Simulation summary

Formula  Symmetry  System  Method  Result
L21 TaRu2Al  -  at 5 GPa  DFT (PBE)  average DOS within approximately ±0.2 eV of the Fermi level 0.033 states/eV per atom
La2YAlO6  P-6m2  on the lattice of La2ScAlO6  AM05  effective mass of electrons 0.75 mₑ
W2MoS5Se  -  2D sheet, -1% uniaxial strain along a shortest lattice vector  HSE06@PBE  calculated band gap 2.3 eV
Mn3PdN  Pm-3m  on the lattice of Mn3NiN  DFT (PBE)  average DOS within approximately ±0.2 eV of the Fermi level 1.053 states/eV per atom; largest on-site spin moment 0.000 μB; spin polarisation near the Fermi level 24.69 %